compound  space group  functional  compression modulus [GPa]
Sc$_3$V$_6$C$_8$  P-31m  r2SCAN  205